Calculated properties

Task: estimate the HSE06 + spin-orbit coupling result for holes in Y2RhSbO7 in Imma.
Answer: highest power factor over relaxation time (300 K) 5.2 ×10¹⁰ W/(m K² s), highest power factor over relaxation time (600 K) 12 ×10¹⁰ W/(m K² s) and highest power factor over relaxation time (900 K) 16 ×10¹⁰ W/(m K² s)